Simulation summary

1. XeF2 over hydroxylated h-La2O3(0001) (hexagonal, 10.0 OH per nm²), molecular adsorption, coverage 0.83 nm⁻²: r2SCAN+rVV10 (remark: one of several forms of this termination; the surface is metastable, as it has a lower form; at best metastable, as a reacted form is lower in r2SCAN+rVV10) shortest Xe-La bond length between adsorbate and surface 4.10 Å, shortest O-H···F hydrogen bond length, from surface H to acceptor F 2.05 Å, largest Xe-F bond length change upon adsorption 0.026 Å